First-principles data

PBEsol+D3 gives Na2Al2SeS3 (C2) a heat of formation of -1.35 eV per atom. r2SCAN meta-GGA predicts that CoNiAs (Pnma) (remark: doubtful) has a heat of formation of -0.17 eV per atom. HSE06 hybrid DFT gives Pb5SnS5Se (Pm) a heat of formation of -0.52 eV per atom. PET-OMat-S (machine-learned potential) gives Hg6S5Se (C222) a heat of formation of -0.13 eV per atom.